Computed values

Crystal	Symmetry	Functional	Remark	Ta3Nb2C5–Ta3Nb2Si5 mixing energy (Immm endmembers as reference) [meV per atom]
C1 Nb2 Si4 Ta3	#44	optB88-vdW	doubtful: the cell and its end members may not have kept one structure	115.2